First-principles data

orthorhombic CoIn2 (space group Fddd), (100)-oriented surface, t_film = 3.9 Å by HISS → density of states within about 0.2 eV of the Fermi energy 0.296 states/eV per atom, largest local magnetic moment (spin contribution) 1.905 Bohr magnetons